DFT results

## orthorhombic palladium disulfide (010) surface (space group Pbca), 8.4 Å slab
PBE results
remark: doubtful: it includes the strain energy of another functional's geometry
surface energy σ: 0.53 J/m²

## tetragonal IrPd2NiGe2 (001) surface (space group P-4m2), 19.3 Å slab
PET-OMat-S (machine-learned potential) results
surface energy σ: 1.08 J/m²